Calculated properties

1. a single Fe adatom on Cu(100): r2SCAN+rVV10 adatom–surface-atom exchange energy -0.236 eV